{"formula": "monoclinic ZrO2", "sg": "P21/c", "case": "C on O's site next to Hf on Zr's site, charge +1, spin 1/2, on the O site with 3 Zr at a mean 2.09 Å, about C1 symmetry, nucleus: Zr with 7 O at 2.07 to 2.25 Å, 3.06 Å from the atom with the most spin", "xc": "DD-PBE0 on HSE06 geometries", "remark": "the isotropic part lacks core polarization", "anisotropic component (A∥ − A_iso)/2 of the ⁹¹Zr hyperfine tensor [MHz]": -1.09}